Computed values

compound  symmetry  functional  remark  result
AlAgLiBS4  I-4, No. 82  r2SCAN  -  decomposition energy (negative if stable) 39 meV/atom
Al2SnS4  P43212  r2SCAN+rVV10  -  decomposition energy (negative if stable) 47 meV/atom
Ca8Ni15SiO40  Pm, No. 6  r2SCAN+U  -  decomposition energy (negative if stable) 142 meV/atom
PbSrTe2  R-3m, No. 166  r2SCAN+rVV10  with spin-orbit coupling  decomposition energy (negative if stable) 31 meV/atom
TaNClF  C2/m  r2SCAN+rVV10  -  decomposition energy (negative if stable) 32 meV/atom
calcium hexafluorosilicate (CaSiF6)  P6_3/m, No. 176  r2SCAN  -  decomposition energy (negative if stable) 14 meV/atom
Fe4Lu3TbSi8  Pm, No. 6  r2SCAN  -  decomposition energy (negative if stable) 23 meV/atom; DOS at the Fermi level 0.45 per eV per atom
GaAcN2  P4/nmm, No. 129  r2SCAN  -  decomposition energy (negative if stable) 136 meV/atom
diaspore (aluminum oxyhydroxide)  Pnma, No. 62  r2SCAN  -  decomposition energy (negative if stable) -21 meV/atom
lead aluminate (PbAl2O4)  Cm, No. 8  r2SCAN  -  decomposition energy (negative if stable) 51 meV/atom
Au2Hf3Zr4N6  R-3m  r2SCAN  -  decomposition energy (negative if stable) 77 meV/atom; cohesive energy 6.79 eV atom⁻¹; DOS at the Fermi level 0.24 per eV per atom
Ti3Ca2Ge4  P2_1/c, No. 14  r2SCAN  -  decomposition energy (negative if stable) 66 meV/atom; DOS at the Fermi level 0.44 per eV per atom
CuCsSiTe2S  C222_1, No. 20  r2SCAN+rVV10  -  decomposition energy (negative if stable) 95 meV/atom
TcCs2O3F3  P6_3mc, No. 186  r2SCAN+rVV10  -  decomposition energy (negative if stable) 30 meV/atom
V14Cd3C7  P-3m1  r2SCAN  -  decomposition energy (negative if stable) 36 meV/atom; DOS at the Fermi level 0.45 per eV per atom
Sc3IrV4O16  C2/m  r2SCAN+U  -  decomposition energy (negative if stable) 24 meV/atom
Al2Au6Cu  P-62m, No. 189  r2SCAN  -  decomposition energy (negative if stable) 42 meV/atom; DOS at the Fermi level 0.19 per eV per atom
Ag3Pt  Pm-3m, No. 221  r2SCAN  with spin-orbit coupling  decomposition energy (negative if stable) 37 meV/atom
Sn3NiY  I4/mmm, No. 139  r2SCAN  -  decomposition energy (negative if stable) 40 meV/atom; DOS at the Fermi level 0.29 per eV per atom
HgCuTi2  P4mm, No. 99  r2SCAN  -  decomposition energy (negative if stable) 13 meV/atom; DOS at the Fermi level 0.47 per eV per atom
IrAl5Ga2O12  R3, No. 146  HSE06  with spin-orbit coupling  decomposition energy (negative if stable) 61 meV/atom
Ca2Cs7H11  I4/mmm, No. 139  r2SCAN+rVV10  -  decomposition energy (negative if stable) 6 meV/atom
Mg6ZnAlSbTe7  Pmn21  r2SCAN+rVV10  -  decomposition energy (negative if stable) 13 meV/atom
Sr3Cd3Si4O14  P1  r2SCAN  -  decomposition energy (negative if stable) 32 meV/atom